First-principles data

BLYP gives ordered Hf₁.₅Ti₀.₅Fe in Amm2 a magnetic moment per atom of 0.13 μB per atom.